ordered Ga0.25Al0.75N (#215), silicon substituting for nitrogen (SiN), 1 of 16 replaced / PBE+D3(BJ) / total spin moment per cell: 1 μ_B / maximum atom-resolved spin moment: 0.361 μ_B
2H-molybdenum disulfide (#194), neutral molybdenum-on-sulfur antisite (MoS), 24-site supercell / vdW-DF-cx / total spin moment per cell: 2 μ_B / maximum atom-resolved spin moment: 1.742 μ_B
Al5PSbAs3 (#1), neutral arsenic vacancy defect (VAs) (site 1 of 3), 30-site supercell / PBEsol (remark: doubtful: the moment doesn't fit the electron count, so bands are partly filled on this k-mesh) / total spin moment per cell: 0.665 μ_B / maximum atom-resolved spin moment: 0.029 μ_B
Sn2GeSiO8 (Cmm2), Nb substituting for Sn (site 2 of 2), 1 in 8 / r2SCAN / total spin moment per cell: 1 μ_B / maximum atom-resolved spin moment: 0.451 μ_B
ordered W0.5Mo0.5O3 (#103), vanadium substituting for tungsten, 1 of 4 replaced / PBEsol (remark: doubtful) / total spin moment per cell: 0.099 μ_B / maximum atom-resolved spin moment: 0.012 μ_B
YScTa2O8 (#3), zirconium substituting for scandium (ZrSc), 1 of 4 replaced / PBE / total spin moment per cell: 0.999 μ_B / maximum atom-resolved spin moment: 0.098 μ_B
PbSnTe2 (#166), neutral tellurium-on-lead antisite (TePb), 28-site supercell / LDA (remark: doubtful: the moment doesn't fit the electron count, so bands are partly filled on this k-mesh) / total spin moment per cell: 0.518 μ_B / maximum atom-resolved spin moment: 0.133 μ_B
SnSiO4 (C2221), N substituting for O (site 1 of 2), 1 in 16 / r2SCAN / total spin moment per cell: 1 μ_B / maximum atom-resolved spin moment: 0.586 μ_B
Y2ScInN4 (#119), silicon substituting for nitrogen (SiN) (next to 1 In, 2 Sc and 3 Y), 1 of 16 replaced / r2SCAN0 (remark: doubtful) / total spin moment per cell: 0.500 μ_B / maximum atom-resolved spin moment: 0.108 μ_B
2H-silicon carbide, indium substituting for silicon (InSi), 1 of 18 replaced / HSE06 (remark: doubtful) / total spin moment per cell: 0.000 μ_B / maximum atom-resolved spin moment: 0.000 μ_B
cubic scandium fluoride, neutral hydrogen interstitial defect (H_i), 32-site supercell / r2SCAN / total spin moment per cell: 1 μ_B / maximum atom-resolved spin moment: 0.382 μ_B
α-LiFeO2-type lithium indium oxide, zinc substituting for indium (ZnIn), 1 of 8 replaced / r2SCAN / total spin moment per cell: 1 μ_B / maximum atom-resolved spin moment: 0.157 μ_B
Al3P2As (#156), neutral copper interstitial defect (Cu_i), 24-site supercell / r2SCAN (remark: doubtful) / total spin moment per cell: 0.220 μ_B / maximum atom-resolved spin moment: 0.018 μ_B
K3TaNb2O9 (#8), nitrogen substituting for oxygen (NO) (site 6 of 6), 11.1% N doping / r2SCAN / total spin moment per cell: 1 μ_B
InGa2AlO6 (#146), lead substituting for indium (PbIn), 1 of 4 replaced / PW91 / total spin moment per cell: 0.926 μ_B / maximum atom-resolved spin moment: 0.209 μ_B
ordered Ga1.5Al0.5O3 (#8), neutral gallium vacancy defect (VGa) (site 3 of 3), 30-site supercell / revPBE+D3(BJ) / total spin moment per cell: 3 μ_B / maximum atom-resolved spin moment: 0.429 μ_B